Crystal  Symmetry  Case  Functional  Remark  Result
Mo  Im-3m  freestanding 1.12-nm-thick (110)-oriented thin film, 5 atomic layers thick, top surface covered by an ordered hydrogen overlayer at 7.1 atoms nm⁻²  r2SCAN  -  height of H above the film's highest atom 1.05 Å; shortest distance from adsorbed H to Mo 1.95 Å
Al3Sc  Pm-3m  freestanding 1.89-nm-thick (111)-oriented thin film, 8 atomic layers thick, top surface covered by an ordered hydrogen overlayer at 3.5 atoms nm⁻²  r2SCAN  -  height of H above the film's highest atom 0.85 Å; shortest distance from adsorbed H to Al 1.87 Å; shortest distance from adsorbed H to Sc 2.04 Å
NiSi  Pnma  freestanding 1.84-nm-thick (010)-oriented thin film, 11 atomic layers thick, top surface covered by an ordered hydrogen overlayer at 3.5 atoms nm⁻²  r2SCAN  -  height of H above the film's highest atom 1.34 Å; shortest distance from adsorbed H to Si 1.49 Å
CoSi2  Fm-3m  freestanding 0.61-nm-thick (111)-oriented thin film, slab of 6 atomic layers cleaved to leave Si 0.77 Å above the underlying Co plane on each face, upper face carrying an ordered array of 8.2 H adatoms per nm²  r2SCAN  -  height of H above the film's highest atom 0.96 Å; shortest distance from adsorbed H to Co 1.58 Å; shortest distance from adsorbed H to Si 1.73 Å
RuAl  Pm-3m  freestanding 1.9-nm-thick (110)-oriented thin film, 9 atomic layers thick, top surface covered by an ordered hydrogen overlayer at 7.9 atoms nm⁻²  r2SCAN  -  height of H above the film's highest atom 0.97 Å; shortest distance from adsorbed H to Ru 1.82 Å; shortest distance from adsorbed H to Al 2.06 Å
NiAl  Pm-3m  freestanding 1.82-nm-thick (110)-oriented thin film, 9 atomic layers thick, top surface covered by an ordered hydrogen overlayer at 8.6 atoms nm⁻²  r2SCAN  -  height of H above the film's highest atom 0.89 Å; shortest distance from adsorbed H to Ni 1.71 Å; shortest distance from adsorbed H to Al 2.05 Å
CuAl2  I4/mcm  free-standing 0.99 nm thick (110) film, 9 atomic layers, both faces Al-terminated and cut 1.35 Å above the next Al layer, with 4.9 H atoms/nm² adsorbed in an ordered layer on the top face  r2SCAN  -  height of H above the film's highest atom 1.02 Å; shortest distance from adsorbed H to Al 1.77 Å
Al  Fm-3m  free-standing 1.15 nm thick (111) film, 5 atomic layers, with 7.3 H atoms/nm² adsorbed in an ordered layer on the top face  r2SCAN  the adsorbed layer is unstable against desorbing as molecules  height of H above the film's highest atom 0.95 Å; shortest distance from adsorbed H to Al 1.90 Å
MoSi2  I4/mmm  free-standing 0.68 nm thick (110) film, 3 atomic layers, with 5.6 H atoms/nm² adsorbed in an ordered layer on the top face  r2SCAN  -  height of H above the film's highest atom 1.68 Å; shortest distance from adsorbed H to Mo 1.75 Å
Cu  Fm-3m  freestanding 0.62-nm-thick (111)-oriented thin film, 3 atomic layers thick, top surface covered by an ordered hydrogen overlayer at 9 atoms nm⁻²  r2SCAN  -  height of H above the film's highest atom 0.85 Å; shortest distance from adsorbed H to Cu 1.70 Å
MoP  P-6m2  freestanding 1.11-nm-thick (0001)-oriented thin film, 7-atomic-layer slab, Mo termination on both surfaces, ordered H overlayer adsorbed on the upper one at a coverage of 5.5 atoms/nm²  r2SCAN  -  height of H above the film's highest atom 0.75 Å; shortest distance from adsorbed H to Mo 2.02 Å
TiSi2  Fddd  free-standing 0.64 nm thick (001) film, with a the shortest axis and c the longest, 3 atomic layers, with 5.1 H atoms/nm² adsorbed in an ordered layer on the top face  r2SCAN  -  height of H above the film's highest atom 1.42 Å; shortest distance from adsorbed H to Si 1.52 Å